{"formula": "the reaction N2H4* → NH2NH* + H* on Mo(110) precovered with 8.0 O per nm²", "case": "1.12 nm² cell", "xc": "harmonic transition-state theory on r2SCAN+rVV10//rev-vdW-DF2", "remark": "the same calculation in rev-vdW-DF2 missed its lab check on clean surfaces' barriers; the barrier may be too high, as the path starts above the reactants' lowest state; any barrier to entering the layer is left out", "log10 of the probability of reaction per impinging gas molecule at 300 °C, provided the layer does not block it": 0.0}
{"formula": "the reaction CH3CHCH2* → CH2CHCH2* + H* on Ir(211) precovered with 3.7 O per nm²", "case": "1.09 nm² cell", "xc": "harmonic transition-state theory on optB88-vdW//rev-vdW-DF2", "remark": "the same calculation in rev-vdW-DF2 missed its lab check on clean surfaces' barriers; the barrier may be too high, as the path starts above the reactants' lowest state; any barrier to entering the layer is left out", "log10 of the probability of reaction per impinging gas molecule at 300 °C, provided the layer does not block it": 0.0}
{"formula": "N₂H₄* → NH₂NH* + H* on Cp-precovered Ru(0001) (1.3 Cp/nm²)", "case": "in-plane cell area 1.59 nm²", "xc": "harmonic transition-state theory on RPBE//rev-vdW-DF2", "remark": "any barrier to entering the layer is left out", "log10 of the probability of reaction per impinging gas molecule at 300 °C, provided the layer does not block it": -6.4}
{"formula": "the reaction Cu(acac)2* → Cu(acac)* + acac* on Al-terminated θ-CuAl2(001) precovered with 5.5 CH3 per nm²", "case": "1.83 nm² cell, acac: acetylacetonate", "xc": "harmonic transition-state theory on optB88-vdW//rev-vdW-DF2", "remark": "the same calculation in rev-vdW-DF2 missed its lab check on clean surfaces' barriers; the saddle has no imaginary mode on a rigid slab; the surface itself rearranges; the layer rearranges into a higher form than its reference, and a lower one may exist; may be too fast, as any rise to the separated fragments isn't counted", "log10 of the probability of reaction per impinging gas molecule at 300 °C, provided the layer does not block it": 0.0}